First-principles data

ScSi in Pnma, (210) surface by DFT-r2SCAN -> work function 4.14 eV